Computed values

Calculations on an O atom (neighbours Ga at 1.81 Å (which has 3 O), Zn at 1.89 Å (4 O), In at 2.16 Å (6 O); 2.97 Å from the defect) at an O vacancy (charge +1; the missing O was bonded to 1 In, 1 Ga and 2 Zn; nearest metals Ga at 1.8 Å, Zn at 2.1 Å, Zn at 2.5 Å, In at 2.6 Å and Ga at 3.5 Å) in a-InGaZnO4 cooled at a rate of 3 × 10¹² K/s with LAK on r2SCAN geometries (remark: not checked against measurements; a learned potential made the glass; it may ionize in a larger cell; this form is never the stable one in HSE06) yield a ¹⁷O isotropic hyperfine coupling constant of -45.1 MHz, a ¹⁷O hyperfine coupling A_xx (smallest-magnitude principal value) of -36.0 MHz, a ¹⁷O hyperfine coupling A_yy (intermediate-magnitude principal value) of -36.3 MHz and a ¹⁷O hyperfine principal value (largest in magnitude) of -62.9 MHz.
Calculations on the reaction [C4H7O]* + Mo(cht)(CO)3 → [C4H7O]Mo(cht)(CO)2* + CO (Mo(cht)(CO)3 = tricarbonyl(cycloheptatriene)molybdenum) at a full inhibitor layer of butanal (bound by butanal → C4H7O* + ½ H2; 5.9 per nm²), less one molecule per cell, on bare Mo(110) (1.54 nm² cell) with optB88-vdW//r2SCAN+rVV10 (remark: not checked against measurements; a spectator ligand has slipped on or left its metal) yield a ΔE_rxn (separated reactants → adsorbed products) of 0.99 eV and an E(separated products) − E(separated reactants) of 1.21 eV.
Calculations on an O atom (bonded to 3 In and 1 Zn at 1.89 to 2.49 Å) in amorphous In-Ga-Zn oxide (In:Ga:Zn = 3:1:2) (defect-free, quenched sample 3) with LAK on r2SCAN geometries (remark: such values missed their lab check; a learned potential made the glass; the sign means little, as η is near 1) yield a ¹⁷O quadrupole coupling C_Q (eQV_zz/h) of 1.39 MHz.
Calculations on the band of the Si-O stretch of OH bonded to Si (mixed with the motion of the slab's own bonds; one mode per cell) at the reacting site after the step O-H* + RuCp2 → O-Ru(C5H5)* + CpH on α-cristobalite SiO2(101) with 4.9 single silanols per nm² (1.6 nm² cell) with GGA-PBEsol (remark: such values missed their lab check in r2SCAN+rVV10; the product may have lower forms) yield a harmonic frequency ω of 905 cm⁻¹.
Calculations on the reaction Ru(C2H5)Cp(CO)2* → Ru(C2H5)Cp(CO)* + CO* on Ru(0001) precovered with 3.1 C2H5 per nm² (1.59 nm² cell) with rev-vdW-DF2 (remark: this method missed its lab check on clean surfaces' barriers; the barrier may be too high, as the path starts above the reactants' lowest state) yield a barrier height from the adsorbed reactant to the transition state of 0.57 eV, an apparent activation barrier, referenced to the gas-phase reactant of -2.16 eV and a ΔE_a,app (covered − clean), with gas-phase reference states of 0.52 eV.
Calculations on tetrakis(dimethylamido)hafnium adsorbed on F/NH-terminated amorphous Si3N4 (4.3 F nm⁻², 4.3 NH nm⁻²) (1.16 nm² cell) with transition-state theory on HSE06-D3(BJ)//r2SCAN+rVV10 (remark: not checked against measurements; one patch of a glass that a learned potential made; the slab has a lower form) yield an activation energy for molecular desorption from the Arrhenius equation at 250 °C of 1.35 eV, a base-10 logarithm of the rate constant for desorption of the intact molecule in s⁻¹ at 150 °C of 5.8, a base-10 logarithm of the rate constant for desorption of the intact molecule in s⁻¹ at 250 °C of 8.9, a base-10 logarithm of the rate constant for desorption of the intact molecule in s⁻¹ at 350 °C of 11.0 and a base-10 logarithm of the rate constant for desorption of the intact molecule in s⁻¹ at 450 °C of 12.4.
Calculations on an O atom (in a molecule with no bond to the surface; bonded to H and C; donating an H bond to O) of intact adsorbed CF3COOH on amorphous Al2O3 with 7.2 OH groups/nm² (coverage 0.90 per nm²) with PBEsol ΔSCF on r2SCAN+rVV10 geometries (remark: not checked against measurements; one small patch, and a learned potential made the glass; the surface is metastable, as it has a lower form; at best metastable, as a reacted form is lower) yield an O 1s BE shift (ref. O bound to H and C in CF3COOH gas) of -2.85 eV.
Calculations on Zn substituting for Ti in AlTiN2 (I41/amd, tetragonal) (an ordered alloy) with RPBE on r2SCAN geometries (remark: not checked against measurements) yield a Zn impurity formation energy, referenced to bulk Zn and bulk Ti of 3.30 eV.
Calculations on the gas-phase dissociative electron attachment e⁻ + TiCpMe2 → TiCpMe + CH3⁻ with CCSD(T)//ωB97X-D3(BJ) (remark: not checked against measurements) yield a reaction threshold energy from thermochemistry at 0 K of 2.54 eV.
Calculations on a surface Si atom (bonded to H and 3 Si, and to Al of the adsorbate; 0.4 Å below the adsorbate-free surface's top heavy atom) beside intact adsorbed AlHMe2 on bare Si(100), with buckled dimers (p(2×2)) (coverage 0.85 per nm²) with HSE06 ΔSCF on r2SCAN+rVV10 geometries (remark: its lab check passed, but had no case like this; at best metastable, as a reacted form is lower) yield a Si 2p3/2 core-level binding energy (CLBE, from the surface's pre-adsorption vacuum level, aligned to one measured peak) of 105.26 eV and a ΔE_B(Si 2p3/2) relative to the substrate line of 0.96 eV.
With PBEsol on r2SCAN+rVV10 geometries, we obtain for a w-AlN(0001) capacitor (Pt(111) electrodes, shorted, V = 0) (6 cation planes thick, fcc Pt strained to fit the film, abrupt single-domain model) (remark: the same calculation in r2SCAN+rVV10 missed its lab check; the film is so thin that its interfaces distort its middle; an electrode reconstructed; includes any change in the interface's bonding) an electron barrier with polarization pointing away from the electrode minus that with it pointing toward the electrode of -0.01 eV.
With PBE0-D3(BJ)//ωB97X-D3(BJ), we obtain for dissociative electron ionization of gaseous Co(SiCl3)(CO)2 to CO, rearranged Co(SiCl3)(CO)⁺ and 2e⁻ (remark: not checked against measurements; a ground state's spin is unsure) a reaction threshold energy from thermochemistry at 0 K of 8.55 eV.